First-principles data

La₄SbSe₃ (space group #47), Cl atom occupying a Se lattice site (site 2 of 2), sublattice concentration 1/12 by r2SCAN+D3(BJ)-ATM (remark: doubtful: it includes the strain energy of another functional's geometry) => energy of substitution 0.86 eV
full-Heusler Co₂MnGa, Ti atom occupying a Co lattice site, sublattice concentration 1/16 by r2SCAN => energy of substitution 0.10 eV
ScSe (scandium monoselenide) (space group #194), I atom occupying a Se lattice site (site 1 of 2), sublattice concentration 1/16 by r2SCAN => energy of substitution 2.85 eV
CaCu₂O₃ (space group #59), Sc atom occupying a Ca lattice site, sublattice concentration 1/8 by OFR2 (remark: doubtful: it includes the strain energy of another functional's geometry) => energy of substitution -1.79 eV